First-principles data

In$_{4}$N$_{3}$Sb (space group Pm) by HSE (remark: without LO-TO splitting) → highest zone-center phonon 538 cm-1
francium lithium mercury sulfide (FrLiHgS$_{2}$) (space group I-4m2) by r²SCAN+D3(BJ) → electron effective mass 0.21 m_e
intermetallic Ag$_{3}$CuAl$_{2}$ (space group Pm) by DFT-LDA → density of states within about 0.2 eV of the Fermi level 0.246 states/eV per atom
intermetallic MgHfZn (space group P4/nmm) by BLYP → formation energy -0.17 eV/atom
Heusler AlPd$_{2}$Zr by MACE-MPA-0 (machine-learned potential) → lowest optical phonon at the zone centre (negative if imaginary) 90.57 cm⁻¹
SnSi3O8 (space group P1) by GGA-PBEsol → electron effective mass 0.83 m_e
As$_{2}$Mo$_{3}$P (space group R32) by PET-OMAD-S (machine-learned potential) → volume 15.2 Å³/atom
strontium magnesium sulfide (SrMgS$_{4}$) (space group I222) by MACE-MPA-0 (machine-learned potential) → shear modulus (Hill average) 17.65 GPa, Young's modulus (Hill average) 47.13 GPa, Poisson's ratio (Hill average) 0.335, longitudinal speed of sound in a polycrystal 4.931 km/s, transverse speed of sound in a polycrystal 2.456 km/s, elastic Debye temperature 289.7 K